With PBEsol+SOC, we obtain for TiBrI2 (Ama2) a largest absolute orbital contribution to an atom's magnetic moment of 0.025 Bohr magnetons.
With r2SCAN+SOC, we obtain for intermetallic PuAl3 (Pm-3m, cubic) (remark: not the ground state) a largest absolute orbital contribution to an atom's magnetic moment of 1.591 Bohr magnetons.
With AM05+SOC, we obtain for intermetallic MnAl2 (P4/mmm, tetragonal) (moments aligned in the same direction) a largest absolute orbital contribution to an atom's magnetic moment of 0.009 Bohr magnetons.
With r2SCAN+SOC, we obtain for the osmium ruthenium iron phosphide OsRuFe2P4 (Pm, monoclinic) a largest absolute orbital contribution to an atom's magnetic moment of 0.004 Bohr magnetons.